Formula; Case; Theory; Remark; Result
clean Ru(0001); reaction FC6H4NH2 → C6H5FN* + H* (by C-H scission), 1.01 nm² cell; RPBE//r²SCAN+rVV10; not checked against measurements; reaction energy from the separated reactants to the adsorbed products -0.38 eV
methylated a-SiO2 representing SiOCH, with surface densities of 2.8 nm⁻² for Si-CH3 and 1.4 nm⁻² for OH; "reaction O-H* + Ru(C6H6)(chd) → O-Ru(C6H6)(chd·H)* (Ru(C6H6)(chd) = (benzene)(1,3-cyclohexadiene)ruthenium) at a full inhibitor layer of acetic acid (bound by AcOH + OH* → C2H3O2* + H2O; 0.7 per nm²), 1.45 nm² cell"; rev-vdW-DF2//r²SCAN+rVV10; "not checked against measurements; one patch of a glass that a learned potential made; the slab may have a lower form"; reaction energy from the separated reactants to the adsorbed products 0.73 eV
Al(C2H5)3(ads) → Al(C2H5)2(ads) + C2H5(ads) on Al3Ta(110) with Al termination; -; optB88-vdW//rev-vdW-DF2; this method puts whole depositions too far uphill; reaction energy for separately adsorbed reactants and products 0.07 eV
hydrogen-terminated 4H-SiC (0001) with bilayer-height steps; reaction H* + H* → H2(g) (recombinative desorption) at an atom of a step's edge and the lower terrace's nearest (C-H and Si-H), 2.62 nm² cell; RPBE//r²SCAN+rVV10; not checked against measurements; "overall reaction energy, products separated 3.33 eV; energy of reaction to the adsorbed products (desorption not included) 3.35 eV; desorption energy of the gaseous product -0.02 eV"